Simulation summary

ZrSnTe2S2, sheet by MS-B86bl (remark: doubtful: it includes the strain energy of another functional's geometry) -> E_mix (reference: ZrSnTe4 and ZrSnS4 sheets of the same type) 56.62 meV/atom